* 4H-silicon carbide [P6<sub>3</sub>mc], vanadium at the silicon position neighboring arsenic at the silicon position, on the hexagonal site of Si and the quasi-cubic site of Si, net spin 1 μB at charge +1 and 2 μB at charge 0: DD-r2SCAN + one-dimensional multiphonon theory with HSE06 coupling (remark: other routes probably dominate; such values missed their lab check badly, and real capture can be far faster) electron capture cross section by direct multiphonon emission at 300 K for the defect in charge state +1 6.2e-22 cm²
* beta-silicon nitride, carbon at the silicon position, net spin 0 μB at charge 0 and 1 μB at charge -1: r2SCAN + one-dimensional multiphonon theory with HSE06 coupling (remark: one charge is never the lowest (negative U); other routes probably dominate; such values missed their lab check badly, and real capture can be far faster) hole trapping cross-section at 300 K, direct multiphonon mechanism, trap charge -1 before capture 2.2e-24 cm²